DFT results

With rev-vdW-DF2, we obtain for the reaction WHO2Cl* → WO2Cl* + H* on W(110) a length of the breaking W-H bond in the transition state of 1.91 Å, a rigid-slab imaginary frequency at the first-order saddle point, given as a positive number of 148 cm-1, a net adsorbate charge at the transition state from Bader analysis of -1.40 e and a change in forward activation energy on including zero-point energy of -0.03 eV.